* fcc lanthanum metal (space group No. 225): r²SCAN density of states within about 0.4 eV of the Fermi level 1.639 states/eV per atom
* cubic columbium (Nb) (space group No. 229): vdW-DF2 density of states within about 0.4 eV of the Fermi level 1.491 states/eV per atom